Calculated properties

AgInTeS₄ in Imma, electrons / HSE06 + SOC / absolute Seebeck coefficient S(T = 900 K) at doping level N = 1e+18 cm⁻³: -552 uV/K / absolute Seebeck coefficient S(T = 900 K) at doping level N = 1e+19 cm⁻³: -367 uV/K / absolute Seebeck coefficient S(T = 900 K) at doping level N = 1e+20 cm⁻³: -184 uV/K / absolute Seebeck coefficient S(T = 900 K) at doping level N = 1e+21 cm⁻³: -55 uV/K
pyrite-type RuS₂ in Pa3̄, electrons / r2SCAN + SOC (remark: The undoped crystal's own electrons and holes change the coefficient by 10 μV/K or more up to 10¹⁸ per cm³ at 900 K, and the second set's often at heavier doping and lower temperature too. Those values hang on the gap, and on giving electrons and holes the same relaxation time. r2SCAN usually makes a gap too narrow. HSE06 gives these bands a gap of 1.72 eV) / absolute Seebeck coefficient S(T = 900 K) at doping level N = 1e+18 cm⁻³: -389 uV/K / absolute Seebeck coefficient S(T = 900 K) at doping level N = 1e+19 cm⁻³: -312 uV/K / absolute Seebeck coefficient S(T = 900 K) at doping level N = 1e+20 cm⁻³: -139 uV/K
clinopyroxene NaScGe₂O₆, holes / r2SCAN + SOC / absolute Seebeck coefficient S(T = 900 K) at doping level N = 1e+18 cm⁻³: 853 uV/K / absolute Seebeck coefficient S(T = 900 K) at doping level N = 1e+19 cm⁻³: 655 uV/K / absolute Seebeck coefficient S(T = 900 K) at doping level N = 1e+20 cm⁻³: 457 uV/K / absolute Seebeck coefficient S(T = 900 K) at doping level N = 1e+21 cm⁻³: 261 uV/K
La3Ga5SiO14 in P3, electrons / HSE06 + SOC / absolute Seebeck coefficient S(T = 900 K) at doping level N = 1e+18 cm⁻³: -523 uV/K / absolute Seebeck coefficient S(T = 900 K) at doping level N = 1e+19 cm⁻³: -326 uV/K / absolute Seebeck coefficient S(T = 900 K) at doping level N = 1e+20 cm⁻³: -148 uV/K
Si₂BAs in I4̄2d, holes / r2SCAN + SOC (remark: The undoped crystal's own electrons and holes change the coefficient by 10 μV/K or more up to 10¹⁸ per cm³ at 300 K, up to 10¹⁹ at 600 K and up to 10²⁰ at 900 K, and the second set's often at heavier doping and lower temperature too. Those values hang on the gap, and on giving electrons and holes the same relaxation time. r2SCAN usually makes a gap too narrow. HSE06 gives these bands a gap of 0.58 eV) / absolute Seebeck coefficient S(T = 900 K) at doping level N = 1e+18 cm⁻³: 5 uV/K / absolute Seebeck coefficient S(T = 900 K) at doping level N = 1e+19 cm⁻³: 67 uV/K / absolute Seebeck coefficient S(T = 900 K) at doping level N = 1e+20 cm⁻³: 236 uV/K / absolute Seebeck coefficient S(T = 900 K) at doping level N = 1e+21 cm⁻³: 111 uV/K
Al2SiO5 in Pnnm, electrons / HSE06 + SOC / absolute Seebeck coefficient S(T = 900 K) at doping level N = 1e+18 cm⁻³: -536 uV/K / absolute Seebeck coefficient S(T = 900 K) at doping level N = 1e+19 cm⁻³: -339 uV/K / absolute Seebeck coefficient S(T = 900 K) at doping level N = 1e+20 cm⁻³: -157 uV/K
CaSc₂O₄ in Cmcm, electrons / HSE06 + SOC / absolute Seebeck coefficient S(T = 900 K) at doping level N = 1e+18 cm⁻³: -628 uV/K / absolute Seebeck coefficient S(T = 900 K) at doping level N = 1e+19 cm⁻³: -430 uV/K / absolute Seebeck coefficient S(T = 900 K) at doping level N = 1e+20 cm⁻³: -238 uV/K / absolute Seebeck coefficient S(T = 900 K) at doping level N = 1e+21 cm⁻³: -85 uV/K
Ca₂MgTeO₆ in P2₁/c, electrons / r2SCAN + SOC / absolute Seebeck coefficient S(T = 900 K) at doping level N = 1e+18 cm⁻³: -570 uV/K / absolute Seebeck coefficient S(T = 900 K) at doping level N = 1e+19 cm⁻³: -373 uV/K / absolute Seebeck coefficient S(T = 900 K) at doping level N = 1e+20 cm⁻³: -187 uV/K / absolute Seebeck coefficient S(T = 900 K) at doping level N = 1e+21 cm⁻³: -57 uV/K
AgInO(SeO₄) in C2/c, electrons / r2SCAN + SOC / absolute Seebeck coefficient S(T = 900 K) at doping level N = 1e+18 cm⁻³: -494 uV/K / absolute Seebeck coefficient S(T = 900 K) at doping level N = 1e+19 cm⁻³: -306 uV/K / absolute Seebeck coefficient S(T = 900 K) at doping level N = 1e+20 cm⁻³: -131 uV/K
cubic BaSnO₃ in Pm3̄m, electrons / HSE06 + SOC / absolute Seebeck coefficient S(T = 900 K) at doping level N = 1e+18 cm⁻³: -433 uV/K / absolute Seebeck coefficient S(T = 900 K) at doping level N = 1e+19 cm⁻³: -241 uV/K / absolute Seebeck coefficient S(T = 900 K) at doping level N = 1e+20 cm⁻³: -87 uV/K
α-SrCN2 in Pnma, holes / r2SCAN + SOC / absolute Seebeck coefficient S(T = 900 K) at doping level N = 1e+18 cm⁻³: 812 uV/K / absolute Seebeck coefficient S(T = 900 K) at doping level N = 1e+19 cm⁻³: 613 uV/K / absolute Seebeck coefficient S(T = 900 K) at doping level N = 1e+20 cm⁻³: 416 uV/K / absolute Seebeck coefficient S(T = 900 K) at doping level N = 1e+21 cm⁻³: 231 uV/K
Na2S·5H2O in Cmcm, electrons / r2SCAN + SOC / absolute Seebeck coefficient S(T = 900 K) at doping level N = 1e+18 cm⁻³: -528 uV/K / absolute Seebeck coefficient S(T = 900 K) at doping level N = 1e+19 cm⁻³: -332 uV/K / absolute Seebeck coefficient S(T = 900 K) at doping level N = 1e+20 cm⁻³: -151 uV/K
In₂Se₅ in Cc, electrons / HSE06 + SOC / absolute Seebeck coefficient S(T = 900 K) at doping level N = 1e+18 cm⁻³: -521 uV/K / absolute Seebeck coefficient S(T = 900 K) at doping level N = 1e+19 cm⁻³: -327 uV/K / absolute Seebeck coefficient S(T = 900 K) at doping level N = 1e+20 cm⁻³: -161 uV/K / absolute Seebeck coefficient S(T = 900 K) at doping level N = 1e+21 cm⁻³: -82 uV/K
VO2F in Pnma, electrons / r2SCAN + SOC / absolute Seebeck coefficient S(T = 900 K) at doping level N = 1e+18 cm⁻³: -850 uV/K / absolute Seebeck coefficient S(T = 900 K) at doping level N = 1e+19 cm⁻³: -651 uV/K / absolute Seebeck coefficient S(T = 900 K) at doping level N = 1e+20 cm⁻³: -453 uV/K / absolute Seebeck coefficient S(T = 900 K) at doping level N = 1e+21 cm⁻³: -257 uV/K
MgSc₂HfO₆ in R3, holes / HSE06 + SOC (remark: The holes are so heavy that they may hop rather than move in bands, which the calculation assumes) / absolute Seebeck coefficient S(T = 900 K) at doping level N = 1e+18 cm⁻³: 901 uV/K / absolute Seebeck coefficient S(T = 900 K) at doping level N = 1e+19 cm⁻³: 703 uV/K / absolute Seebeck coefficient S(T = 900 K) at doping level N = 1e+20 cm⁻³: 504 uV/K / absolute Seebeck coefficient S(T = 900 K) at doping level N = 1e+21 cm⁻³: 306 uV/K
CaInF₅ in C2/c, holes / HSE06 + SOC / absolute Seebeck coefficient S(T = 900 K) at doping level N = 1e+18 cm⁻³: 857 uV/K / absolute Seebeck coefficient S(T = 900 K) at doping level N = 1e+19 cm⁻³: 659 uV/K / absolute Seebeck coefficient S(T = 900 K) at doping level N = 1e+20 cm⁻³: 461 uV/K / absolute Seebeck coefficient S(T = 900 K) at doping level N = 1e+21 cm⁻³: 265 uV/K
Nd2O2(CN2) in P-3m1, holes / HSE06 / absolute Seebeck coefficient S(T = 900 K) at doping level N = 1e+18 cm⁻³: 845 uV/K / absolute Seebeck coefficient S(T = 900 K) at doping level N = 1e+19 cm⁻³: 646 uV/K / absolute Seebeck coefficient S(T = 900 K) at doping level N = 1e+20 cm⁻³: 448 uV/K / absolute Seebeck coefficient S(T = 900 K) at doping level N = 1e+21 cm⁻³: 252 uV/K
MgHg₂Cd₂Se₅ in I4̄m2, electrons / HSE06 + SOC / absolute Seebeck coefficient S(T = 900 K) at doping level N = 1e+18 cm⁻³: -348 uV/K / absolute Seebeck coefficient S(T = 900 K) at doping level N = 1e+19 cm⁻³: -171 uV/K / absolute Seebeck coefficient S(T = 900 K) at doping level N = 1e+20 cm⁻³: -56 uV/K
Mg₂OsH₆ in Fm3̄m, holes / HSE06 + SOC (remark: The holes are so heavy that they may hop rather than move in bands, which the calculation assumes) / absolute Seebeck coefficient S(T = 900 K) at doping level N = 1e+18 cm⁻³: 896 uV/K / absolute Seebeck coefficient S(T = 900 K) at doping level N = 1e+19 cm⁻³: 697 uV/K / absolute Seebeck coefficient S(T = 900 K) at doping level N = 1e+20 cm⁻³: 499 uV/K / absolute Seebeck coefficient S(T = 900 K) at doping level N = 1e+21 cm⁻³: 300 uV/K
Y₃CuGeSe₇ in P6₃, electrons / r2SCAN + SOC / absolute Seebeck coefficient S(T = 900 K) at doping level N = 1e+18 cm⁻³: -623 uV/K / absolute Seebeck coefficient S(T = 900 K) at doping level N = 1e+19 cm⁻³: -425 uV/K / absolute Seebeck coefficient S(T = 900 K) at doping level N = 1e+20 cm⁻³: -234 uV/K / absolute Seebeck coefficient S(T = 900 K) at doping level N = 1e+21 cm⁻³: -71 uV/K
vacancy-ordered double perovskite Cs₂PtCl₆, electrons / r2SCAN + SOC / absolute Seebeck coefficient S(T = 900 K) at doping level N = 1e+18 cm⁻³: -705 uV/K / absolute Seebeck coefficient S(T = 900 K) at doping level N = 1e+19 cm⁻³: -507 uV/K / absolute Seebeck coefficient S(T = 900 K) at doping level N = 1e+20 cm⁻³: -310 uV/K / absolute Seebeck coefficient S(T = 900 K) at doping level N = 1e+21 cm⁻³: -123 uV/K
ordered Cd₀.₅Zn₀.₅Se in I4̄2d, electrons / r2SCAN + SOC / absolute Seebeck coefficient S(T = 900 K) at doping level N = 1e+18 cm⁻³: -365 uV/K / absolute Seebeck coefficient S(T = 900 K) at doping level N = 1e+19 cm⁻³: -182 uV/K / absolute Seebeck coefficient S(T = 900 K) at doping level N = 1e+20 cm⁻³: -63 uV/K
SrNi2S4 in P21/m, holes / r2SCAN + SOC (remark: The undoped crystal's own electrons and holes change the coefficient by 10 μV/K or more up to 10¹⁹ per cm³ at 600 K and up to 10²⁰ at 900 K, and the second set's often at heavier doping and lower temperature too. Those values, of which some even have their sign reversed, hang on the gap, and on giving electrons and holes the same relaxation time. r2SCAN usually makes a gap too narrow) / absolute Seebeck coefficient S(T = 900 K) at doping level N = 1e+18 cm⁻³: -347 uV/K / absolute Seebeck coefficient S(T = 900 K) at doping level N = 1e+19 cm⁻³: -242 uV/K / absolute Seebeck coefficient S(T = 900 K) at doping level N = 1e+20 cm⁻³: 372 uV/K / absolute Seebeck coefficient S(T = 900 K) at doping level N = 1e+21 cm⁻³: 252 uV/K
Ba₂LaBiO₆ in C2/m, electrons / r2SCAN + SOC / absolute Seebeck coefficient S(T = 900 K) at doping level N = 1e+18 cm⁻³: -609 uV/K / absolute Seebeck coefficient S(T = 900 K) at doping level N = 1e+19 cm⁻³: -413 uV/K / absolute Seebeck coefficient S(T = 900 K) at doping level N = 1e+20 cm⁻³: -234 uV/K / absolute Seebeck coefficient S(T = 900 K) at doping level N = 1e+21 cm⁻³: -98 uV/K